Computed values

Within r²SCAN, VMoNi12InGa [I4mm] is found to have a near-Fermi-level density of states (DOS, window half-width ≈ 0.4 eV) of 0.737 states/eV per atom and an E_mix (ref. VMoNi₁₂In₂ and VMoNi₁₂Ga₂, both I4/mmm) of 8.311 meV atom⁻¹.
Within RS-DDH, a neutral Sn vacancy (site 1 of 2) in Sn2F3Cl [P213] (24-atom cell) is found to have a theoretical width of the largest electronic gap close to E_F of 4.923 eV and a theoretical energy separation between the highest filled and lowest empty states of 4.923 eV.